DFT results

| formula | space group | system | method | computed smallest direct gap [eV] | experiment |
|---|---|---|---|---|---|
| gold cobalt oxide AuCoO2 | P6_3/mmc, hexagonal | uniaxially strained by -2.25% along [0001], zero transverse strain | HISS+SOC | 2.411 | - |
| KLiTeBr4Cl2 | C2, monoclinic | - | DD-r2SCANH | 4.219 | - |
| stannite-type copper zinc germanium sulfide | - | [001]–[100] shear strain: +4.5% | SOGGA | 0.426 | unstrained Cu2ZnGeS4 (stannite, I-42m): band gap = 2.25 eV (300 K, direct) |
| ZnMg5Se4Te2 | P3m1 | - | LC-ωPBE | 6.479 | - |